- Ta3AlC (Cmcm): PET-OMAD-S (machine-learned potential) volume 14.6 Å³/atom
- indium(III) telluride (I4_1md): DFT (LDA) calculated smallest direct gap 1.167 eV; vs experiment: In2Te3 (F-43m): smallest direct gap = 1.14 eV (298 K)